compound & symmetry & method & atomic volume [Å³ per atom] \\
\hline
Al2GaPAs2 & P3m1 & PET-OMat-S (machine-learned potential) & 23 \\
CsCl-type CsBr & Pm-3m & MACE-MPA-0 (machine-learned potential) & 42 \\